Simulation summary

According to PW91, ZrHfSiGe (space group Pmmm, no. 47) has a D(E) averaged from about 0.2 eV below to about 0.2 eV above E_F of 0.415 states/eV per atom and a Fermi velocity averaged over the Fermi surface of 4.217 10⁵ m/s. At the PBE level, HfZrTi2Si4 (space group Pm) (+3.6% biaxial strain in the (001) plane) shows a volume per atom of 17.1 Å³/atom. At the PBE level, Pb2TiMoO6 (space group P4/mmm, no. 123) shows a volume per atom of 12.7 Å³/atom. According to LDA, Fe5Co4Ni (space group P4/mmm, no. 123) has a formation enthalpy of 0.05 eV per atom. According to r2SCAN, SnSeO5 (space group Pnma, no. 62) (remark: doubtful) has a harmonic mean of the directional hole effective masses of 1.605 m₀. According to GW (G0W0 from PBE), ScInN2 (space group P4/mmm, no. 123) (sheared by +1.12% between the [100] and [001] axes) has a theoretical band gap of 1.10 eV. According to PET-OMAD-S (machine-learned potential), Be2Cd4Se3Te3 (space group P3m1, no. 156) has a formation enthalpy of -0.40 eV per atom. According to GFN1-xTB (tight binding), Cu3AgI4 (space group P-43m, no. 215) has a theoretical direct gap E_g,dir of 2.630 eV.